DFT (LDA) predicts that perovskite CaTiO3 with 2 N for O and 1 O vacancy in 8 formula units (lowest arrangement found, stress-free, space group P1) (remark: not checked against measurements) has a calculated electronic band gap of 1.70 eV. PBE0-D3(BJ)//ωB97X-D3(BJ) gives the gas-phase electron-impact dissociative ionization W(CO)₃(PH₃) + e⁻ → PH₃⁺ + W(CO)₃ + 2e⁻ (remark: not checked against measurements) an Eth (thermochemical, 0 K) of 11.36 eV. DFT-r2SCAN gives an In atom (neighbours O at 2.01, 2.05, 2.10, 2.14 and 2.49 Å; nearest metal Zn at 2.91 Å; 2.79 Å from the defect) at interstitial H (charge 0; as H on metal; nearest metals In at 2.3 Å, In at 2.5 Å, In at 2.6 Å, Ga at 2.7 Å and In at 2.8 Å) in amorphous InGaZnO4 of low density (4.75 g/cm³) (remark: a learned potential made the glass; the structure isn't a minimum in HSE06; this form is never the stable one in HSE06) a local s spin magnetization inside the PAW sphere of -0.002 electrons, an atomic p spin population (PAW sphere) of -0.002 electrons and a d-projected spin population within the atomic PAW sphere of -0.001 electrons. HSE06 on r²SCAN+rVV10 geometries predicts that orthorhombic Pca2₁ HfO₂ with Zr on 25% of cation sites, the dopants ordered in consecutive neighbouring cation planes perpendicular to the polar phase's a axis (stress-free, Hf24Zr8O64 cell, uniform polarization reversal with oxygen crossing the cation planes, through Pbcm) (remark: not checked against measurements) has an energy barrier for polarization reversal of 190.8 meV per formula unit. CCSD(T)//ωB97X-D3(BJ) predicts that the gas-phase EI fragmentation pathway C₂F₅I + e⁻ → C₂F₅ + I⁺ + 2e⁻ (parent molecule: pentafluoroiodoethane) has an Eth (thermochemical, 0 K) of 12.46 eV. r²SCAN-D4//ωB97X-D3(BJ) predicts that the gas-phase dissociative electron attachment e⁻ + InH2Ph → InH2⁻ + Ph (remark: not checked against measurements) has an Eth (thermochemical, 0 K) of 1.58 eV. r²SCAN+rVV10 gives the reaction O-H* + SiMe2(NMe2)2 → O-SiMe2(NMe2)* + HNMe2 (first ligand exchange) on α-cristobalite SiO₂(101) surface with a single-silanol density of 4.9 nm⁻² (1.63 nm² cell) a zero-point correction to Ea from the adsorbed state of 0.04 eV, a zero-point vibrational contribution to the energy of the activated complex, relative to the separated reactants of 0.04 eV, a zero-point vibrational contribution to ΔE_ads in the pre-reaction state of 0.00 eV and a difference in zero-point energy between the separated products and the separated reactants (products minus reactants) of 0.05 eV. PBEsol (partly with r²SCAN force constants) + T-matrix and Boltzmann transport gives As_Ge in germanium (charge +1, no free-carrier scattering, 1e20 defects/cm³) (remark: the same calculation in r2SCAN missed its lab check on dopants that give free carriers; the host's gap nearly or wholly closes in this functional) a relative decrease in lattice thermal conductivity κL at 300 K of 3.8 % and a 300 K thermal resistivity rise due to defects of 0.80 m K/kW. DFT-PBEsol gives tungsten disilicide (space group I4/mmm) (C11b structure, under a constant hydrostatic tension of 2 GPa, in tension along [001], other stresses relaxed, stress and strain counted from the hydrostatic state) a tensile Cauchy stress σ at a strain of 1% of 4.90 GPa, a tensile Cauchy stress σ at a strain of 2.5% of 11.4 GPa, a tensile Cauchy stress σ at a strain of 5% of 20.0 GPa and a tensile Cauchy stress σ at a strain of 7.5% of 26.5 GPa. r²SCAN-D4//ωB97X-D3(BJ) predicts that the gas-phase ion-pair formation e⁻ + PbF3 → PbF2⁺ + F⁻ + e⁻ (remark: not checked against measurements) has an Eth (thermochemical, 0 K) of 9.63 eV. RPBE on r²SCAN geometries gives Au substituted at the Ta position in non-crystalline Ru₅₀Ta₅₀ (mean over sites) (remark: not checked against measurements; a learned potential made the glass; only 2 sites gave a value) a ΔE_sub, reference: bulk Au, bulk Ta of 0.70 eV. r²SCAN+rVV10 gives a shorted capacitor of wurtzite Al0.67Sc0.33N (0001) between Pt(111) electrodes (8 cation planes thick, ordered alloy with zigzag chains of the rarer cation, fcc Pt strained to fit the film, abrupt single-domain model, with 1/3 H added for each outermost cation at its top interface, polarized away from the top interface) (remark: not checked against measurements) an out-of-plane electric field in the film (negative when opposite to the polarization) of 1.0 MV/cm.